Computed values

At the PBEsol on r²SCAN+rVV10 geometries level, a free-standing (010) film of 5 cation layers cut from polar orthorhombic (Pca21) Hf0.5Zr0.5O2 (polar axis c, Hf and Zr in alternate planes, bare) (remark: not checked against measurements; it may have no barrier to the lower form; only metastable) shows a surface energy (mean of both faces) of 1.87 J/m², an energy relative to the bulk monoclinic (P21/c) phase of 674.6 meV per cation and a magnitude of the difference between its faces' vacuum levels of 0.19 eV.

According to DFT-PBEsol, the (331) face of TiN (Fm3̄m) (bulk-terminated steps on Ti-terminated (111) terraces, second most stable edge termination in PBEsol at chemical potentials midway between the elemental limits, lowest-coordinated atom Ti (CN = 2), N deficit of 0.33 per step period versus bulk plus terraces) (remark: not checked against measurements) has a surface energy (chemical potentials midway between the pure elements' limits) of 4.31 J/m².

According to r²SCAN+rVV10, a freestanding (001)-oriented HfO₂ thin film 6 cation layers thick, cut from the ferroelectric orthorhombic Pca2_1 phase (polar axis along c, 1×2 supercell, 1 O²⁻ transferred from the negative to the positive surface per 52 Å²) (remark: not checked against measurements; it may have no barrier to the lower form; only metastable) has a surface energy (mean of both faces) of 2.34 J/m², an energy relative to the bulk monoclinic (P21/c) phase of 682.1 meV per cation, an energy above the lowest structure found for this film of 48 meV per cation and a vacuum level at the polarization's positive face minus that at its negative face of -0.53 eV.